Computed values

PET-OMat-S (machine-learned potential) run on LuCoIrGe2 (I-4m2), on the lattice of LaCoIrGe2 (remark: without LO-TO splitting) finished: highest-frequency Γ mode without LO–TO splitting = 236 1/cm
HSE06 hybrid DFT run on LuAg2GaS4 (I-4) (remark: without LO-TO splitting) finished: highest-frequency Γ mode without LO–TO splitting = 352 1/cm